Calculated properties

According to r²SCAN+D3(BJ), C6H10N4O [P-1] (remark: doubtful) has a hole mass (harmonic mean over directions) of 4.781 m_e.